Computed values

Zn6HfSc2 (P6/mmm) was studied in r²SCAN, where its magnetisation equals 0.060 T and its spin polarisation at Fermi level equals -2 %.

Within r²SCAN, La5Cu2In (I4/mcm) is found to have a magnetisation of 0.037 T and a spin polarisation at Fermi level of 0.0 %.

MnP3O9 (manganese(III) metaphosphate) (Cc) was studied in r2SCAN+U, where its magnetisation equals 0.26 T.

Ti3Fe2Al3 (P-62m) was studied in r²SCAN, where its magnetisation equals 0.17 T and its spin polarisation at Fermi level equals -13 %.